First-principles data

Calculations on SnGeSi2O8 in P1 (+2.4% biaxial strain in the (001) plane) with PET-OMAD-S (machine-learned potential) yield a volume of 16.0 Å³/atom.